DFT (r2SCAN) gives the (101) surface of Ta2Ru3Al (P4/mmm) (11.8 Å film) a near-Fermi-level density of states (DOS, window half-width ≈ 0.2 eV) of 0.493 states/eV per atom.